Calculated properties

We ran r2SCAN meta-GGA on Ta4UN4 (space group I4/m, #87) and found that its shear elastic modulus is 102 GPa and its Young's modulus E is 271 GPa.
We ran r2SCAN meta-GGA on Al3BC (space group R3m) and found that its shear elastic modulus is 124 GPa and its Young's modulus E is 291 GPa.
We ran DFT (PBE) on Cr3Si-type SnMo3 and found that its shear elastic modulus is 102 GPa and its Young's modulus E is 264 GPa.
When B2 LuAu (space group Pm-3m) is calculated with DFT (PBE), the shear elastic modulus is 37.3 GPa and the Young's modulus E is 99 GPa.
When Ta2PdSe (space group C2/m) is calculated with r2SCAN meta-GGA, the shear elastic modulus is 80 GPa and the Young's modulus E is 207 GPa.
When AlAuV (space group P63/mmc, #194) is calculated with r2SCAN meta-GGA, the shear elastic modulus is 64.9 GPa and the Young's modulus E is 168 GPa.
When Ti2Co3Si (space group R-3m) is calculated with r2SCAN meta-GGA, the shear elastic modulus is 125 GPa and the Young's modulus E is 315 GPa.
We ran r2SCAN meta-GGA on VTiCaO5 (space group Pmn21, #31) and found that its shear elastic modulus is 48 GPa and its Young's modulus E is 120 GPa.
When ZnMgCa (space group Pnma, #62) is calculated with DFT (PBE), the shear elastic modulus is 16 GPa and the Young's modulus E is 42 GPa.
When ZrPaAs2 (space group R-3m, #166) is calculated with r2SCAN meta-GGA, the shear elastic modulus is 49.5 GPa and the Young's modulus E is 130 GPa.
When LiCu9Fe10O20 (space group P2/m) is calculated with r²SCAN+U, the shear elastic modulus is 49 GPa and the Young's modulus E is 133 GPa.
When AlB2-type gadolinium diboride is calculated with DFT (PBE), the shear elastic modulus is 128 GPa and the Young's modulus E is 297 GPa.
We ran r2SCAN meta-GGA on Fe2TiGe2 (space group I4/mmm, #139) and found that its shear elastic modulus is 36 GPa and its Young's modulus E is 98 GPa.
When barium carbide (space group C2/c, #15) is calculated with r²SCAN+rVV10, the shear elastic modulus is 11 GPa and the Young's modulus E is 31 GPa.
When Be4VTa (space group P-6m2, #187) is calculated with r2SCAN meta-GGA, the shear elastic modulus is 135 GPa and the Young's modulus E is 318 GPa.
When EuIr2Si2 (space group I4/mmm) is calculated with r2SCAN meta-GGA, the shear elastic modulus is 106 GPa and the Young's modulus E is 255 GPa.